First-principles data

- silicon (100) surface, initially bare with p(2×2) buckled dimers, with 0.8 × 10¹⁴ S atoms/cm² adsorbed, 1.18 nm² supercell: r²SCAN+rVV10 (remark: from a provisional projection) mean S-Si ICOHP (added S bonded to 2 Si) -5.80 eV, mean S-Si bond order ICOBI (added S bonded to 2 Si) 0.93